Calculations on hafnium silicide (Hf5Si3) (P63/mcm, No. 193) with DFT (r2SCAN) yield a total magnetic moment per atom of 0.00 μB per atom. Calculations on Mn3Pd7 intermetallic (I4/mmm, No. 139) with DFT (r2SCAN) (remark: the magnetic order is undecided) yield a total magnetic moment per atom of 0.00 μB per atom. With DFT (r2SCAN), we obtain for LiTiCoSn intermetallic (F-43m, No. 216) a total magnetic moment per atom of 0.00 μB per atom. Calculations on potassium zinc phosphide (KZn4P3) (R-3m, No. 166) with LAK yield a total magnetic moment per atom of 0.00 μB per atom. With DFT (r2SCAN), we obtain for sodium scandium tin oxide (NaScSnO4) (Pmc21, No. 26) a total magnetic moment per atom of 0.00 μB per atom. Calculations on SiAs4Te7 (P-3m1, No. 164) with vdW-DF-cx yield a total magnetic moment per atom of 0.00 μB per atom. Calculations on cubic Mg2Ge with r2SCAN0 yield a total magnetic moment per atom of 0.00 μB per atom. With DFT (r2SCAN), we obtain for SiBCNH3Cl5 (P21/m, No. 11) a total magnetic moment per atom of 0.00 μB per atom. With DFT (r2SCAN), we obtain for titanium gallium carbide (Ti6Ga2C) (P-3m1, No. 164) a total magnetic moment per atom of 0.00 μB per atom. Calculations on Sc5Ru3 intermetallic (P63/mcm, No. 193) with DFT (PBEsol) yield a total magnetic moment per atom of 0.00 μB per atom. With r2SCAN+rVV10, we obtain for CsPOS2 (Immm, No. 71) a total magnetic moment per atom of 0.00 μB per atom. Calculations on hafnium zirconium carbide (HfZr4C4) (C2/m, No. 12) with DFT (r2SCAN) yield a total magnetic moment per atom of 0.00 μB per atom.